Task: estimate the PBEsol on HSE06 geometries result for the mean line of the regular N atoms inside the GaN in a stack of Si3N4/GaN(1-100) (remark: one small model of the interface).
Answer: standard deviation of per-atom N 1s shifts in the initial-state approximation 0.06 eV

Task: estimate the ωB97M-V without VV10//ωB97X-D3(BJ) result for gaseous RuCl2(CO)2 (name: dicarbonyldichlororuthenium).
Answer: permanent electric dipole moment 1.05 D

Task: estimate the transition-state theory on rev-vdW-DF2//r2SCAN+rVV10 result for bis(ethylcyclopentadienyl)ruthenium adsorbed on amorphous TiO2 with 4.1 OH per nm² (1.46 nm² cell, gas at 10 Pa) (remark: not checked against measurements; one patch of a glass that a learned potential made).
Answer: log10(equilibrium coverage) of the molecularly adsorbed species at 250 °C, as a fraction of sites and with reactions neglected -4.0

Q: What does HSE give for free-standing monolayer SnO (remark: such values missed their lab check)?
A: The energy of the top of the valence band, referenced to the vacuum level is -6.10 eV.

Task: estimate the rev-vdW-DF2 result for Ru(CH2CHCHCH2)* → Ru(CH2CHCHCH)* + H* on Ru(0001) precovered with 11.8 O/nm² (simulation cell of 1.02 nm² in the surface plane) (remark: this method missed its lab check on clean surfaces' barriers; the barrier may be too high, as the path starts above the reactants' lowest state).
Answer: forward activation barrier from the adsorbed reactant 1.30 eV and reverse barrier referenced to the products adsorbed separately 0.47 eV

Q: What does HSE give for a Si3≡C• dangling bond near the SiO2/4H-SiC polar-face interfaces, model 3 (0.9 Å from the SiO2/4H-SiC(000-1) C-face interface (interface 2), on the 4H-SiC side) (remark: one site in one model; one charge is only metastable; this method failed its lab check)?
A: The E_opt(+1 → 0) above E_V of 4H-SiC is 0.19 eV, the Franck-Condon relaxation energy in charge state 0 after the vertical transition from +1 is 0.43 eV and the ΔQ (+1/0) is 1.1 amu^½ Å.

Task: estimate the ωB97M-V//ωB97X-D3(BJ) result for gaseous NHSiMe3 (name: trimethylsilylaminyl radical).
Answer: EA_adiab 1.79 eV

Q: What does LAK with a full core hole on r2SCAN geometries give for an O atom (neighbours Ga at 1.83 Å (which has 4 O), Zn at 2.16 Å (5 O), Zn at 2.18 Å (5 O), In at 2.19 Å (5 O); 3.35 Å from the defect) at an O vacancy (charge +2; the missing O was bonded to 2 In and 2 Zn; nearest metals Zn at 1.7 Å, In at 2.6 Å, Ga at 3.0 Å, Zn at 3.1 Å and Zn at 3.2 Å) in amorphous mixed oxide of indium, gallium and zinc in the atomic proportions 1:1:2 (remark: such values missed their lab check; a learned potential made the glass; includes a lasting rearrangement of the glass)?
A: The chemical shift of the O K absorption edge onset vs. the same atom with the defect absent is -0.42 eV and the ΔE_centroid (O K-edge XAS, relative to the same atom without the defect) is 0.09 eV.

Task: estimate the B2GP-PLYP-D3(BJ)//ωB97X-D3(BJ) result for the gas-phase dissociative electron attachment e⁻ + SiCpH → SiH + Cp⁻ (remark: not checked against measurements).
Answer: 0 K thermochemical limit for the reaction 1.29 eV

Task: estimate the r2SCAN+rVV10 result for a neutral Ga atom on Al's site in H-covered AlN(0001) (H on three top atoms in four, 1.00 nm² cell) (remark: its k-points omit Γ, so the gap may be too wide).
Answer: highest occupied level of the slab (with Ga in the top atomic layer (a covered site), relative to vacuum) -8.06 eV, lowest unoccupied level of the slab (with Ga in the top atomic layer (a covered site), relative to vacuum) -3.99 eV, highest occupied level of the slab (with Ga in the top atomic layer (a threefold site), relative to vacuum) -8.14 eV and lowest unoccupied level of the slab (with Ga in the top atomic layer (a threefold site), relative to vacuum) -4.58 eV

Task: estimate the r²SCAN result for interstitial hydrogen in amorphous InGaZnO4 quenched at 3 K/ps (simulation cell of 168 atoms, sample ID 5) (remark: a learned potential made the glass; the activation energy is too high, to judge by measurements).
Answer: effective long-range hopping barrier with the deepest site as energy zero, charge +1 1.16 eV

Q: What does LDA give for antipolar Pbca ZrO2 co-doped with 3.12% Al and 3.12% Ga on the cation sublattice and charge-compensated by 1.56% vacancies on the O sublattice (zero pressure, one Zr30AlGaO63 SQS) (remark: not checked against measurements)?
A: The energy above the polar orthorhombic phase (Pca2_1) is 1.8 meV per formula unit.

Task: estimate the r2SCAN+rVV10 + spin-orbit coupling result for Ni adatom on freestanding monolayer 1T-SnS2 (remark: such values missed their lab check).
Answer: trap level E_t − E_v (2+/+) -0.48 eV, trap depth E_c − E_t (2+/+) 2.44 eV, vacuum-referenced (+2/+1) charge transition level -7.59 eV, trap level E_t − E_v (+/0) 0.88 eV, trap depth E_c − E_t (+/0) 1.08 eV and vacuum-referenced (+1/0) charge transition level -6.23 eV

Q: What does CCSD(T)//ωB97X-D3(BJ) give for the gas-phase dissociative electron attachment e⁻ + TiEtCl → TiEt + Cl⁻ (remark: not checked against measurements)?
A: The 0 K thermochemical limit for the reaction is 1.64 eV.

Q: What does PBE0-D3(BJ)/SMD//B3LYP-D4 give for the oxidation of the Si-Si bond in the silicon cluster model SiH2(SiH3)-SiH3 by aqueous H2O2/HCl (microsolvated by 3 additional waters, 1 M etchant with its components preassociated, oxidation in a single step) (remark: this method missed its lab check)?
A: The Gibbs free energy barrier at 25 °C (largest rise from the reactants or any preceding minimum) is 126.0 kJ/mol and the log10 k (Eyring, per bond, k in s⁻¹, 25 °C, 1 M preassociated etchant) is -9.3.

Task: estimate the r2SCAN+rVV10 + harmonic transition-state theory on rescaled r2SCAN geometries and vibrations result for F_{i} diffusion in Ta (tantalum) (Im-3m, No. 229) (HF/H2 atmosphere at 1 bar per gas, treated as a dilute solid solution with no compound precipitation) (remark: not checked against measurements).
Answer: log₁₀ of the permeability Φ (atoms m⁻¹ s⁻¹) at 100 °C -0.5, log₁₀ of the permeability Φ (atoms m⁻¹ s⁻¹) at 400 °C 7.6 and log₁₀ of the permeability Φ (atoms m⁻¹ s⁻¹) at 800 °C 11.4